Simulation summary

La7Mg (Fm-3m, #225)
functional: DFT-r2SCAN
mean Bader charge (La): 0.08 e
mean Bader charge (Mg): -0.56 e

CaMgSc4O8 (R3m, #160)
functional: DFT-r2SCAN
mean Bader charge (Ca): 1.52 e
mean Bader charge (Mg): 1.75 e
mean Bader charge (Sc): 2.07 e
mean Bader charge (O): -1.45 e

Co3O5F (Pmn2_1, #31)
functional: r2SCAN+U
mean Bader charge (Co): 1.66 e
mean Bader charge (O): -0.86 e
mean Bader charge (F): -0.67 e

CsTlNpSe3 (P2_1/m, #11)
functional: r2SCAN+rVV10
mean Bader charge (Cs): 0.78 e
mean Bader charge (Tl): 0.48 e
mean Bader charge (Np): 1.90 e
mean Bader charge (Se): -1.05 e

filled skutterudite LaCo4P12
functional: DFT-r2SCAN
mean Bader charge (La): 1.61 e
mean Bader charge (Co): 0.16 e
mean Bader charge (P): -0.19 e

tetragonal elemental tantalum (P4_2/mnm, #136)
functional: DFT-r2SCAN
mean Bader charge (Ta): 0.00 e

Y3Ga3Al2 (Cmcm, #63)
functional: DFT-r2SCAN
mean Bader charge (Y): 1.49 e
mean Bader charge (Ga): -1.79 e
mean Bader charge (Al): 0.46 e

VNi3Rh (Cm)
functional: DFT-r2SCAN
mean Bader charge (V): 1.19 e
mean Bader charge (Ni): -0.18 e
mean Bader charge (Rh): -0.64 e

Sc2Rh5Si3 (Cmc2_1, #36)
functional: DFT-r2SCAN
mean Bader charge (Sc): 1.63 e
mean Bader charge (Rh): -0.96 e
mean Bader charge (Si): 0.52 e

Y3RuRh2 (P4/mmm, #123)
functional: DFT-r2SCAN
mean Bader charge (Y): 1.57 e
mean Bader charge (Ru): -1.62 e
mean Bader charge (Rh): -1.55 e

C16H20CuN14 (P-1, #2)
functional: r2SCAN+rVV10
mean Bader charge (Cu): 1.14 e
mean Bader charge (C): 0.92 e
mean Bader charge (N): -1.34 e
mean Bader charge (H): 0.15 e

Ca2AgAl7 (P4mm, #99)
functional: DFT-r2SCAN
mean Bader charge (Ca): 1.38 e
mean Bader charge (Ag): -2.08 e
mean Bader charge (Al): -0.10 e